DFT results

[HSE06 with spin–orbit coupling] InGeS3 (C2/m, monoclinic): undoped conductivity over relaxation time (best conducting, 900 K) = 0.0046 ×10¹⁸ per Ω m s, undoped conductivity over relaxation time (second, 900 K) = 0.0011 ×10¹⁸ per Ω m s, undoped conductivity over relaxation time (third, 900 K) = 0.00071 ×10¹⁸ per Ω m s